ScMg2BTe (P4/mmm) | HSE06 with spin-orbit coupling | SOC-induced band gap narrowing (HSE06): 0.00 eV
tetragonal Ge9Te2 (P-4m2) | HSE06 with spin-orbit coupling | SOC-induced band gap narrowing (HSE06): 0.07 eV